Simulation summary

Task: estimate the DFT-r2SCAN result for orthorhombic intermetallic ScAg<sub>2</sub>Au (Pmmn).
Answer: Fermi-level density of states 0.39 per eV per atom

Task: estimate the DFT-r2SCAN result for monoclinic Ca<sub>3</sub>Fe<sub>2</sub>Cu<sub>2</sub>As<sub>4</sub> (calcium iron copper arsenide) (P2/c).
Answer: Fermi-level density of states 0.22 per eV per atom